Calculated properties

Task: estimate the LDA result for Ta2NbWS8 (space group Pmm2).
Answer: near-Fermi-level density of states (DOS, window half-width ≈ 0.4 eV) 0.551 states/eV per atom